First-principles data

the gas-phase ion-pair formation e⁻ + MnCl → Mn⁺ + Cl⁻ + e⁻ by PBE0-D3(BJ)//ωB97X-D3(BJ) (remark: not checked against measurements) -> thermodynamic threshold energy at 0 K 7.35 eV
an isolated pair of neutral C and Mn atoms, lowest electronic state found, relative to the separate atoms by scalar-relativistic ωB97M-V (remark: not checked against measurements) -> E_int at R = 0.35 Å 884.3 eV, E_int at R = 0.4 Å 634.7 eV, E_int at R = 0.45 Å 465.4 eV, E_int at R = 0.5 Å 342.0 eV, E_int at R = 0.6 Å 183.3 eV, E_int at R = 0.7 Å 99.49 eV
wurtzite GaN, Ru_Ga defect by DD-RSH-CAM -> Ru–N nearest-neighbour bond length for charge 0 1.98 angstrom, off-center displacement of Ru (charge state 0) 0.11 angstrom, Ru–N nearest-neighbour bond length for charge -1 2.10 angstrom, off-center displacement of Ru (charge state -1) 0.15 angstrom
non-crystalline SiO2 carrying 4.1 OH per nm² of surface, C atom (in a molecule with no bond to the surface; bonded to O and 2 C) of intact adsorbed acetone, coverage 0.69 × 10¹⁴ cm⁻² by r²SCAN on r²SCAN+rVV10 geometries (remark: one small patch, and a learned potential made the glass; the surface is metastable, as it has a lower form; at best metastable, as a reacted form is lower; less sure, as electrons probably drifted into a level that the hole pulls down) -> Bader charge on core-ionised C, counting the hole's positive charge -0.08 e, core-hole-induced increase in the adsorbate's Bader electron count (overestimates CT) 0.11
interstitial H in amorphous In-Ga-Zn oxide (In:Ga:Zn = 2:2:1), 168-atom sample no. 1 by HSE06 (relaxed in HSE06) + transition-state theory with r²SCAN prefactors (remark: a learned potential made the glass; the activation energy is too high, to judge by measurements) -> log10(D [cm²/s]) (q = +1, T = 100 °C) -17.8, log10(D [cm²/s]) (q = +1, T = 200 °C) -14.2, log10(D [cm²/s]) (q = +1, T = 300 °C) -11.9, log10(D [cm²/s]) (q = +1, T = 400 °C) -10.3
P42/nmc HfO2 containing 6.25 cation% Si and non-compensating O vacancies on 1.56% of the O sublattice, no applied stress, one SQS realization with cell contents Hf30Si2O63 by PBEsol (remark: the same calculation in r2SCAN+rVV10 missed its lab check; the tetragonal cell is distorted, and is tetragonal only on average) -> ΔE relative to the polar Pca2_1 phase 1.2 meV per formula unit
S replacing Al at the Σ11(113)[1-10] symmetric tilt GB of L1_2-Al3Sc, area per solute atom of 1.11 nm² by r2SCAN (remark: not checked against measurements) -> segregation energy at the most stable site, relative to a substitutional site in bulk Al3Sc (negative = favorable segregation) -1.01 eV
a-Si3N4 surface bearing 4.3 NH2 groups and 4.3 NH groups per nm², reaction N-H* + SiHCl3 → N-SiHCl2* + HCl, supercell area of 1.16 nm² by HSE06-D3(BJ)//r²SCAN+rVV10 (remark: not checked against measurements; its edge-sharing tetrahedra may be unusually reactive; one patch of a glass that a learned potential made; the slab has a lower form) -> reaction energy from the separated reactants to the separated products -0.28 eV